Relaxed structures from a DFT study of Ti(NMe2)4 adsorbed on bare Pd(111)

They can include metastable forms and reference structures, such as a clean host or a free molecule. Learned potentials proposed many of the starting structures, and made any amorphous part.

A slab (C8H24N4Pd64Ti), relaxed in r2SCAN+rVV10 with the first 32 atoms held:
101
Lattice="11.0037 0 0 -5.5019 9.5295 0 0 0 31" pbc="T T F"
Pd 0 1.589 5
Pd 2.751 1.589 5
Pd 5.503 1.589 5
Pd 8.254 1.589 5
Pd -1.375 3.971 5
Pd 1.375 3.971 5
Pd 4.127 3.971 5
Pd 6.878 3.971 5
Pd -2.751 6.354 5
Pd 0 6.354 5
Pd 2.751 6.354 5
Pd 5.503 6.354 5
Pd -4.127 8.736 5
Pd -1.375 8.736 5
Pd 1.375 8.736 5
Pd 4.127 8.736 5
Pd 1.375 0.794 7.246
Pd 4.127 0.794 7.246
Pd 6.878 0.794 7.246
Pd 9.629 0.794 7.246
Pd 0 3.177 7.246
Pd 2.751 3.177 7.246
Pd 5.503 3.177 7.246
Pd 8.254 3.177 7.246
Pd -1.375 5.559 7.246
Pd 1.375 5.559 7.246
Pd 4.127 5.559 7.246
Pd 6.878 5.559 7.246
Pd -2.751 7.942 7.246
Pd 0 7.942 7.246
Pd 2.751 7.942 7.246
Pd 5.503 7.942 7.246
Pd -1.371 2.385 9.458
Pd 1.381 2.414 9.492
Pd 4.13 2.384 9.461
Pd 6.879 2.38 9.466
Pd -2.744 4.762 9.46
Pd 5.502 4.76 9.459
Pd -4.125 7.148 9.456
Pd -1.347 7.133 9.496
Pd 4.099 7.126 9.494
Pd -5.496 9.525 9.453
Pd -2.749 9.528 9.459
Pd 0.006 9.526 9.462
Pd 2.751 9.526 9.458
Pd 0.026 4.778 9.582
Pd 2.737 4.775 9.579
Pd 1.38 7.12 9.581
Pd -0.002 1.556 11.688
Pd 2.772 1.56 11.701
Pd 5.514 1.589 11.727
Pd 8.253 1.587 11.718
Pd -1.404 3.949 11.714
Pd 4.16 3.946 11.721
Pd 6.881 3.956 11.723
Pd 5.536 6.349 11.689
Pd -2.772 6.352 11.698
Pd -4.113 8.73 11.739
Pd -1.383 8.757 11.705
Pd 1.382 8.77 11.715
Pd 4.151 8.753 11.688
Pd 1.38 3.919 11.94
Pd -0.035 6.376 11.942
Pd 2.787 6.366 11.964
H 0.215 1.775 13.935
N 1.361 3.546 14.044
H 5.277 6.428 13.986
H -2.46 6.535 13.968
N -0.35 6.575 14.044
H 4.163 8.431 13.964
H 4.454 4.877 14.143
N 3.172 6.571 14.102
H 2.547 1.803 14.19
H -0.741 3.244 14.161
H 3.465 3.302 14.201
H -1.712 4.949 14.192
Ti 1.412 5.573 14.229
H -1.202 8.505 14.185
H 0.555 8.492 14.173
H 2.413 8.555 14.158
C 0.194 2.759 14.445
C 4.428 5.914 14.475
C -1.629 6.001 14.468
C -0.317 7.955 14.544
C 3.286 7.984 14.471
C 2.544 2.843 14.555
H 0.21 2.569 15.526
H 4.594 5.955 15.56
H -1.764 6.121 15.55
H -0.317 7.955 15.643
H 3.435 8.106 15.552
H 2.529 2.837 15.655
H -0.425 4.522 16.214
N 1.412 5.574 16.188
H 3.177 6.598 16.717
C 0.314 4.941 16.892
C 2.324 6.108 17.172
H 0.674 4.125 17.539
H -0.204 5.659 17.547
H 2.705 5.313 17.832
H 1.821 6.843 17.821

A slab (C8H24N4Pd64Ti), relaxed in rev-vdW-DF2 with the first 32 atoms held:
101
Lattice="11.0752 0 0 -5.5376 9.5914 0 0 0 31.2015" pbc="T T F"
Pd 0 1.599 5.032
Pd 2.769 1.599 5.032
Pd 5.539 1.599 5.032
Pd 8.308 1.599 5.032
Pd -1.384 3.997 5.032
Pd 1.384 3.997 5.032
Pd 4.154 3.997 5.032
Pd 6.923 3.997 5.032
Pd -2.769 6.395 5.032
Pd 0 6.395 5.032
Pd 2.769 6.395 5.032
Pd 5.539 6.395 5.032
Pd -4.154 8.793 5.032
Pd -1.384 8.793 5.032
Pd 1.384 8.793 5.032
Pd 4.154 8.793 5.032
Pd 1.384 0.799 7.293
Pd 4.154 0.799 7.293
Pd 6.923 0.799 7.293
Pd 9.692 0.799 7.293
Pd 0 3.198 7.293
Pd 2.769 3.198 7.293
Pd 5.539 3.198 7.293
Pd 8.308 3.198 7.293
Pd -1.384 5.595 7.293
Pd 1.384 5.595 7.293
Pd 4.154 5.595 7.293
Pd 6.923 5.595 7.293
Pd -2.769 7.994 7.293
Pd 0 7.994 7.293
Pd 2.769 7.994 7.293
Pd 5.539 7.994 7.293
Pd -1.38 2.396 9.509
Pd 1.383 2.405 9.523
Pd 4.146 2.397 9.515
Pd 6.92 2.398 9.518
Pd 5.535 4.796 9.519
Pd 8.304 4.796 9.518
Pd -4.154 7.2 9.513
Pd -2.764 9.589 9.526
Pd 5.53 9.588 9.523
Pd 0.006 4.83 9.563
Pd 2.764 4.824 9.564
Pd -1.356 7.185 9.568
Pd 4.126 7.184 9.56
Pd 0.018 9.575 9.566
Pd 2.743 9.571 9.559
Pd 1.385 7.194 9.744
Pd 0.007 1.592 11.795
Pd 2.762 1.595 11.803
Pd 5.519 1.625 11.768
Pd 8.317 1.623 11.757
Pd -1.402 3.97 11.757
Pd 1.385 3.961 11.777
Pd 4.165 3.974 11.774
Pd 6.915 3.996 11.798
Pd -2.799 6.393 11.761
Pd 5.56 6.391 11.763
Pd -4.154 8.798 11.8
Pd -1.416 8.809 11.787
Pd 4.178 8.809 11.772
Pd 2.799 6.372 12.039
Pd 1.374 8.834 12.033
Pd -0.027 6.378 12.056
H 8.015 1.433 14.034
H -1.327 4.245 14.06
H -2.515 6.246 14.067
H 5.254 6.312 14.063
N 1.364 9.221 14.15
N -0.399 6.148 14.213
N 3.137 6.196 14.156
H 5.66 1.349 14.286
H 0.437 4.186 14.26
H 2.29 4.244 14.305
H 4.059 4.29 14.312
Ti 1.352 7.182 14.333
H -1.724 7.82 14.293
H 4.446 7.88 14.277
H -0.757 9.405 14.288
H 3.468 9.569 14.287
C 8.051 0.448 14.557
C -0.463 4.726 14.575
C -1.679 6.766 14.589
C 4.401 6.822 14.568
C 5.693 0.302 14.653
C 3.15 4.817 14.669
H 8.019 0.65 15.644
H -0.61 4.593 15.665
H -1.862 6.682 15.677
H 4.548 6.717 15.659
H 5.697 0.308 15.761
H 3.152 4.827 15.777
N 1.361 7.195 16.306
H 3.186 8.291 16.349
H -0.393 6.123 16.826
C 2.441 7.855 17.023
C 0.441 6.656 17.287
H 2.969 7.144 17.692
H 2.054 8.671 17.668
H 0.019 7.46 17.925
H 0.957 5.949 17.97

A slab (C8H24N4Pd64Ti), relaxed in vdW-DF2 with the first 32 atoms held:
101
Lattice="11.5682 0 0 -5.7841 10.0183 0 0 0 32.5903" pbc="T T F"
Pd 0 1.671 5.256
Pd 2.892 1.671 5.256
Pd 5.785 1.671 5.256
Pd 8.677 1.671 5.256
Pd -1.446 4.175 5.256
Pd 1.445 4.175 5.256
Pd 4.339 4.175 5.256
Pd 7.231 4.175 5.256
Pd -2.892 6.68 5.256
Pd 0 6.68 5.256
Pd 2.892 6.68 5.256
Pd 5.785 6.68 5.256
Pd -4.339 9.184 5.256
Pd -1.446 9.184 5.256
Pd 1.445 9.184 5.256
Pd 4.339 9.184 5.256
Pd 1.445 0.835 7.618
Pd 4.339 0.835 7.618
Pd 7.231 0.835 7.618
Pd 10.123 0.835 7.618
Pd 0 3.34 7.618
Pd 2.892 3.34 7.618
Pd 5.785 3.34 7.618
Pd 8.677 3.34 7.618
Pd -1.446 5.844 7.618
Pd 1.445 5.844 7.618
Pd 4.339 5.844 7.618
Pd 7.231 5.844 7.618
Pd -2.892 8.349 7.618
Pd 0 8.349 7.618
Pd 2.892 8.349 7.618
Pd 5.785 8.349 7.618
Pd -1.439 2.501 9.924
Pd 1.444 2.514 9.94
Pd 4.329 2.502 9.931
Pd 7.227 2.503 9.932
Pd -2.892 5.01 9.932
Pd 5.781 5.009 9.933
Pd -4.339 7.522 9.927
Pd -2.883 10.013 9.942
Pd 5.774 10.014 9.94
Pd 2.885 5.049 9.993
Pd 0.01 5.056 9.99
Pd -1.403 7.502 9.996
Pd 4.299 7.499 9.989
Pd 0.028 9.991 9.996
Pd 2.857 9.988 9.987
Pd 1.453 7.513 10.247
Pd 0.007 1.662 12.317
Pd 2.886 1.665 12.321
Pd 5.767 1.696 12.277
Pd 8.689 1.697 12.261
Pd -1.464 4.148 12.263
Pd 1.446 4.13 12.286
Pd 4.352 4.149 12.282
Pd 7.225 4.173 12.312
Pd -2.921 6.674 12.268
Pd 5.81 6.672 12.269
Pd -4.339 9.186 12.319
Pd -1.487 9.204 12.301
Pd 4.37 9.2 12.282
Pd -0.02 6.668 12.646
Pd 2.912 6.656 12.646
Pd 1.431 9.219 12.636
H 8.363 1.326 14.782
H -1.284 4.562 14.815
H -2.472 6.606 14.826
H 5.332 6.614 14.808
N 3.206 6.489 14.88
N 1.422 9.558 14.875
H 5.987 1.285 15.018
H 0.463 4.493 15.01
H 2.366 4.525 15.023
H 4.123 4.569 15.033
N -0.35 6.472 14.968
H -1.667 8.156 15.039
H 4.53 8.168 15.014
H -0.701 9.797 15.012
H 3.536 9.884 15.009
Ti 1.41 7.499 15.123
C 8.387 0.352 15.287
C -0.429 5.026 15.325
C -1.644 7.113 15.339
C 4.491 7.12 15.301
C 5.992 0.248 15.377
C 3.222 5.085 15.388
H 8.37 0.531 16.369
H -0.566 4.893 16.406
H -1.821 7.045 16.421
H 4.626 7.025 16.385
H 5.989 0.252 16.477
H 3.221 5.085 16.487
N 1.451 7.525 17.12
H 3.286 8.616 17.192
H -0.318 6.46 17.636
C 2.547 8.181 17.858
C 0.518 6.962 18.106
H 3.064 7.463 18.512
H 2.16 8.985 18.503
H 1.027 6.235 18.758
H 0.115 7.751 18.76
